Calculated properties

## Si–C bond cleavage by aqueous OH⁻ in the low-k organosilicate cluster model SiF3-CH3, no further explicit waters, etchant at 1 mol/L, associative path
LC-ωPBE-D3(BJ)/SMD//B3LYP-D4 results
remark: this method missed its lab check; with so few waters the separated reactants lie too high, so the etchant seems too reactive
relative Gibbs energy of the pre-reactive complex (25 °C, separated reactants as zero): 20.2 kJ/mol
relative Gibbs energy of TS1 (Si-O formation, 25 °C, separated reactants taken as zero): 29.3 kJ/mol
G(adduct intermediate) − G(separated reactants) at 25 °C: -100.1 kJ/mol
G(TS2) − ΣG(isolated reactants) for Si–C bond breaking with H transfer at 25 °C: 56.6 kJ/mol
ΔG_PC relative to isolated reactants (T = 25 °C): -154.5 kJ/mol

## the aqueous cleavage of the Si-Si bond of SiH2(OH)-Si(SiH3)2GeH3 (a cluster model of SiGe) by HF2⁻, 3 further explicit waters, etchant at 1 mol/L, associative path
PBE0-D3(BJ)/SMD//B3LYP-D4 results
remark: this method missed its lab check
relative Gibbs energy of the pre-reactive complex (25 °C, separated reactants as zero): 19.1 kJ/mol
free energy of intermediate 1 (adduct) at 25 °C with respect to the separated reactants: 61.8 kJ/mol
Gibbs energy of the second transition state relative to the separated reactants (Si-F forms, Si-O breaks and H transfer, 25 °C): 78.9 kJ/mol
G(INT2, adduct) − G(separated reactants) at 25 °C: 24.4 kJ/mol
Gibbs energy of the third transition state relative to the separated reactants (Si-Si breaks and H transfer, 25 °C): 56.8 kJ/mol
Gibbs free energy change ΔG from the free reactants to the 3rd intermediate (bond broken, central atom bearing a new group) at 25 °C: 24.3 kJ/mol

## aqueous Si-O scission with HF as the etching species (Si(OH)2F-OSiH3 cluster for SiO2), 3 additional explicit H₂O, etchant at 1 mol L⁻¹, associative reaction path
r²SCAN-D4/SMD//B3LYP-D4 results
remark: this method missed its lab check
relative Gibbs energy of the pre-reactive complex (25 °C, separated reactants as zero): 10.1 kJ/mol
Gibbs free energy of the first transition state (Si-F bond formation and 2 H transfers) relative to the separated reactants at 25 °C: 34.1 kJ/mol
free energy of intermediate 1 (adduct) at 25 °C with respect to the separated reactants: 18.5 kJ/mol
G(INT2, adduct) − G(separated reactants) at 25 °C: 30.8 kJ/mol
relative Gibbs energy of TS3 (Si-O scission, 25 °C, separated reactants = 0): 37.7 kJ/mol
ΔG_PC relative to isolated reactants (T = 25 °C): 8.8 kJ/mol

## aqueous cleavage of the Si-H bond of Si(SiH3)(NH2)(OH)-H (a cluster model of silicon with nitrogen) by water, pure water, 3 explicit water molecules added, via the associative pathway
LC-ωPBE-D3(BJ)/SMD//B3LYP-D4 results
remark: this method missed its lab check
relative Gibbs energy of the pre-reactive complex (25 °C, separated reactants as zero): 17.5 kJ/mol
Gibbs free energy of the first transition state (Si-O bond formation and 2 H transfers) relative to the separated reactants at 25 °C: 56.1 kJ/mol
G(adduct intermediate) − G(separated reactants) at 25 °C: -5.2 kJ/mol
free energy of the second transition state (Si–H bond breaking with 2 hydrogen transfers) with respect to the isolated reactants at 25 °C: 77.3 kJ/mol
ΔG_PC relative to isolated reactants (T = 25 °C): -86.7 kJ/mol